crystal & symmetry & system & functional & remark & result \\
\hline
tetragonal Rh$_2$NbMo$_5$ & P$\bar{4}$m2 & - & DFT-r2SCAN & - & mean atomic volume 15.5 Å³ per atom \\
Ga3AlSb3As & Cm & - & DFT-PBEsol & - & calculated E$_{gap}$ 0.00 eV \\
orthorhombic Pd$_3$AuW$_2$ & Pmm2 & +2.4% uniaxial strain along [001], other dimensions held & DFT-r2SCAN & - & mean density of states in a window of roughly ±0.2 eV centred on E$_F$ 0.532 states/eV per atom; energy relative to the unstrained structure 10.76 meV/atom; uniaxial stress (tension positive) 8.942 GPa \\
tetragonal ZrSiO$_4$ & I4$_1$/amd & - & LC-ωPBE & - & calculated min. direct gap 12.67 eV \\
tetragonal SnTe$_2$ & I4/mmm & - & DFT (LDA) & - & mean density of states in a window of roughly ±0.2 eV centred on E$_F$ 0.614 states/eV per atom \\
trigonal Ti$_4$S$_5$Te$_3$ & P3m1 & +2.4% uniaxial strain along [11-20] & MS1 & - & mean density of states in a window of roughly ±0.4 eV centred on E$_F$ 0.448 states/eV per atom \\
Mg2Hg2S3Se & R3m & -2% biaxial strain in the (11-20) plane & MACE-MPA-0 (machine-learned potential) & without LO-TO splitting & highest optical phonon frequency at Γ 342 1/cm \\
rhombohedral Zn$_6$MgO$_7$ & R3m & - & DFT-PBEsol & - & second-order elastic constant C$_{13}$ 96.30 GPa; second-order elastic constant C$_{33}$ 227.6 GPa; second-order elastic constant C$_{44}$ 34.71 GPa; Poisson's ratio ν$_H$ in the Hill approximation 0.369; polycrystalline P-wave velocity 6.054 km/s; polycrystalline transverse sound velocity 2.761 km/s \\
monoclinic ZnSn$_2$PbSe$_4$ & Cm & - & MACE-MPA-0 (machine-learned potential) & - & ΔE$_f$ -0.49 eV atom⁻¹ \\
rhombohedral BiSc$_2$As & R$\bar{3}$m & - & DFT-PBEsol & - & mean atomic volume 22.8 Å³ per atom \\
orthorhombic Al$_3$PAs$_2$ & Imm2 & - & DFT-r2SCAN & - & ΔE$_f$ -0.67 eV atom⁻¹ \\
tetragonal Ni$_2$YSi$_2$ & I4/mmm & -2% biaxial strain in the (110) plane & DFT-r2SCAN & - & mean density of states in a window of roughly ±0.2 eV centred on E$_F$ 0.552 states/eV per atom; energy relative to the unstrained structure 9.234 meV/atom; mean in-plane normal stress in the tension-positive convention -4.927 GPa \\